Computed values

gaseous MoH2Cl2, name: dichlorodihydridomolybdenum by ωB97M-V//ωB97X-D3(BJ) → ΔE$_{relax}$ (anion, neutral geometry → anion geometry) -0.58 eV
gaseous SbCl3(PH3), name: trichloro(phosphine)antimony by ωB97M-V//ωB97X-D3(BJ) → change in anion energy upon optimization from the neutral structure to loosely bound fragments -1.57 eV
gaseous HfH2Cl, name: chlorodihydridohafnium by ωB97M-V//ωB97X-D3(BJ) (remark: spin-contaminated) → ΔE$_{relax}$ (anion, neutral geometry → anion geometry) -0.09 eV
gaseous NiCl2(OMe2), name: dichloro(dimethyl ether)nickel by ωB97M-V//ωB97X-D3(BJ) → change in anion energy upon optimization from the neutral structure to loosely bound fragments -0.27 eV
gaseous Zr(NMe2), name: (dimethylamido)zirconium by ωB97M-V//ωB97X-D3(BJ) (remark: a ground state's spin is unsure; an electronic state is unsure) → ΔE$_{relax}$ (anion, neutral geometry → anion geometry) -0.10 eV
gaseous ZrF4(OH2), name: aquatetrafluorozirconium by ωB97M-V//ωB97X-D3(BJ) → change in anion energy upon optimization from the neutral structure to loosely bound fragments -0.26 eV
gaseous Cu(NMe2), name: (dimethylamido)copper by ωB97M-V//ωB97X-D3(BJ) → ΔE$_{relax}$ (anion, neutral geometry → anion geometry) -0.05 eV
gaseous ZrCpMe2, name: (cyclopentadienyl)dimethylzirconium by ωB97M-V//ωB97X-D3(BJ) (remark: a ground state's spin is unsure) → ΔE$_{relax}$ (anion, neutral geometry → anion geometry) -0.06 eV
gaseous RuH3, name: ruthenium trihydride by ωB97M-V//ωB97X-D3(BJ) (remark: a ground state's spin is unsure) → ΔE$_{relax}$ (anion, neutral geometry → anion geometry) -0.04 eV
gaseous FeCp(CO), name: carbonyl(cyclopentadienyl)iron by ωB97M-V//ωB97X-D3(BJ) (remark: spin-contaminated) → ΔE$_{relax}$ (anion, neutral geometry → anion geometry) -0.22 eV
gaseous CoBr(CO), name: bromo(carbonyl)cobalt by ωB97M-V//ωB97X-D3(BJ) (remark: spin-contaminated) → ΔE$_{relax}$ (anion, neutral geometry → anion geometry) -0.27 eV
gaseous NiF(dmap), name: (1-dimethylamino-2-propoxo)fluoronickel by ωB97M-V//ωB97X-D3(BJ) → ΔE$_{relax}$ (anion, neutral geometry → anion geometry) -0.23 eV